Simulation summary

When Sm(OH)S·H2O (space group Cm) is calculated with r²SCAN, the formation energy per atom is -1.71 eV/atom.